DFT results

amorphous InGaZnO4 slab bearing 6.9 OH per square nanometer of surface, band of the Ga-O stretch of OH bonded to Ga (the lower in wavenumber of 2 such; one mode per cell) at the reacting site after the step O-H* + O-AlMe2* → (O)2AlMe* + CH4 (earlier: AlMe3 monomer binds at O-H and loses Me as CH4), 1.2 nm² supercell by PBEsol (remark: one small patch, and a learned potential made the glass; another conformer than in r2SCAN+rVV10; the product may have lower forms) → average interatomic distance in the bonds that stretch 1.826 Å
precursor complex in the gas-phase ligand metathesis of TaH2I3 with AlH3 giving TaH3I2 and AlH2I, multiplicity = 1 by PW6B95-D3(BJ)//ωB97X-D3(BJ) (remark: not checked against measurements) → H(298 K) − ΣH(free reactants, 298 K) -147.3 kJ/mol
Ga2O3 in the amorphous state, Ga atom (neighbours O at 1.87, 1.87 and 1.87 Å; H at 1.52 Å; nearest metal Ga at 2.94 Å; 1.52 Å from the defect) at an O vacancy holding one H (charge -1; as H on metal; the missing O was bonded to 3 Ga; nearest metals Ga at 1.6 Å, Ga at 1.9 Å, Ga at 2.1 Å, Ga at 3.2 Å and Ga at 3.4 Å) by LAK ΔSCF on r2SCAN geometries (remark: not checked against measurements; a learned potential made the glass; metals trap two of the electrons; without the cell's charged background, about 0.2 eV higher per unit of positive charge) → XPS chemical shift ΔEb of the Ga 2p level relative to its mean in the defect-free film -0.27 eV
Si(100)-(2×1) with every dimer capped by one NH2 and one H, the NH2 groups aligned on one side of the row, O atom (in O2Ru; bonded to Ru, and to 2 Si of the surface) of reacted RuO4 (split into ORu (on Si) and 3 × O (on Si)), adsorbed at an areal density of 0.85/nm² by HSE06 ΔSCF on r2SCAN+rVV10 geometries (remark: its lab check passed, but had no case like this; other products may be lower) → O 1s core-level binding energy (CLBE, from the surface's pre-adsorption vacuum level, aligned to one measured peak) 535.66 eV
α-GaN, Pt atom occupying a Ga lattice site (Pt_Ga), charge +1, spin 1, about Cs symmetry, nucleus: Ga with 4 N at 1.93 to 1.96 Å, 3.18 Å from the atom with the most spin, mean of 2 alike by r2SCAN on HSE06 geometries (remark: the ground state is unsure) → nuclear quadrupole coupling constant (NQCC) of gallium-69 9.50 MHz, spin density integrated over the atom's Voronoi cell 0.009 electrons
lutetium-doped ZrO2 in the polar Pca2_1 phase, Lu on 6.25% of cation sites with compensating V_O on 1.56% of O sites, (111) epitaxial film, biaxial strain of +2%, alloy modelled by one Zr30Lu2O63 SQS, spatially uniform switching where the spacer layers turn polar and the polar layers turn into spacers by PBEsol (remark: the same calculation in r2SCAN+rVV10 missed its lab check; real films switch at far lower fields) → homogeneous-switching coercive field from the path's steepest slope, forward 5.1 MV/cm, backward intrinsic coercive field (maximum-slope estimate from the switching path) 3.8 MV/cm
amorphous In-Ga-Zn-O (In:Ga:Zn = 1:3:6), O atom (bonded to 1 Ga and 3 Zn at 1.86 to 2.08 Å), pristine structure from quench run 6 by HSE06 on r2SCAN geometries (remark: such values missed their lab check; a learned potential made the glass) → nuclear quadrupole coupling constant C_Q of ¹⁷O -3.27 MHz
amorphous In-Ga-Zn oxide (In:Ga:Zn = 2:3:1), In atom (bonded to 6 O; 2.80 Å from the defect) at interstitial H (charge +1; as a hydroxyl; nearest metals Ga at 2.5 Å, Ga at 2.6 Å, Ga at 2.6 Å, Zn at 2.7 Å and In at 2.8 Å) by r2SCAN (remark: not checked against measurements; a learned potential made the glass; without the cell's charged background, about 0.2 eV higher per unit of positive charge; with the core hole its sign may differ) → initial-state contribution to the In 1s binding energy shift from the average over In atoms in the defect-free film -0.02 eV, initial-state indium 1s core-electron binding energy minus that of the same atom without the defect -0.17 eV